DFT results

- Sr2HfSiO6 [Fm-3m]: MACE-MPA-0 (machine-learned potential) lowest optical-branch frequency at the BZ center (negative for an imaginary mode) 92.78 1/cm
- CdZnSeTe [P3m1], +1.6% uniaxial strain along [11-20]: PET-OMAD-S (machine-learned potential) lowest optical-branch frequency at the BZ center (negative for an imaginary mode) 35.76 1/cm